Task: estimate the r²SCAN+rVV10 with HSE06 band edges result for Fm-3m SrO(100) on R-3c Ga2O3(0001), fit 2.
Answer: valence-band offset (film minus the substrate) 2.05 eV and conduction-band offset (film minus the substrate) 2.19 eV

Task: estimate the r²SCAN+rVV10 with HSE06 band edges result for the cubic LiCl(100)/tetragonal CuGaSe2(103) interface.
Answer: valence-band offset (film minus the substrate) -3.19 eV and conduction-band offset (film minus the substrate) 3.34 eV